| formula | space group | system | functional | calculated min. direct gap [eV] | experimental value |
|---|---|---|---|---|---|
| ordered AlP₀.₅Sb₀.₅ | No. 26 | - | HSE06 | 1.454 | - |
| Gd2S3-type scandium oxide | - | (100) surface plane, 8.4 Å film | HSE06 | 4.410 | bulk Sc2O3 (Ia-3): band gap = 6.0 eV (approximate) |